Simulation summary

compound  symmetry  functional  formation energy referenced to the R3m phases of CdAlSbS and CdAlSbO [meV/atom]
Cd3Al3Sb3S2O  Cm, no. 8  DFT-HSE06  4.102